DFT results

r2SCAN meta-GGA predicts that Nb3Ni2Rh4B6 (P1) has a magnetic moment per atom of 0.00 μB per atom. r2SCAN meta-GGA gives LiNiGe<sub>2</sub> (Pbam, No. 55) a magnetic moment per atom of 0.00 μB per atom. r2SCAN meta-GGA gives B6O (R-3m) a magnetic moment per atom of 0.00 μB per atom. r2SCAN meta-GGA predicts that TiFe6Si (P4/mmm) has a magnetic moment per atom of 1.60 μB per atom. r2SCAN meta-GGA predicts that NbH<sub>3</sub> (Pm-3n, No. 223) has a magnetic moment per atom of 0.00 μB per atom. r2SCAN meta-GGA predicts that ordered CuGa<sub>0.5</sub>Al<sub>0.5</sub>Te<sub>2</sub> (I-42m, No. 121) has a magnetic moment per atom of 0.00 μB per atom. r2SCAN+rVV10 predicts that Li<sub>2</sub>MgSnTe<sub>4</sub> (Pmn2<sub>1</sub>, No. 31) has a magnetic moment per atom of 0.00 μB per atom. r2SCAN+rVV10 gives Cr2SnS4 (P2/m) a magnetic moment per atom of 0.86 μB per atom. optB86b-vdW gives AuGeAs (C2, No. 5) a magnetic moment per atom of 0.00 μB per atom. r2SCAN+D4 predicts that Cd(IO<sub>3</sub>)<sub>2</sub> (P2<sub>1</sub>2<sub>1</sub>2<sub>1</sub>, No. 19) has a magnetic moment per atom of 0.00 μB per atom. r2SCAN+rVV10 predicts that Ta<sub>3</sub>Si<sub>2</sub>N<sub>6</sub> (P-3m1, No. 164) has a magnetic moment per atom of 0.00 μB per atom. r2SCAN meta-GGA predicts that Hf<sub>2</sub>TcIr (Amm2, No. 38) has a magnetic moment per atom of 0.00 μB per atom.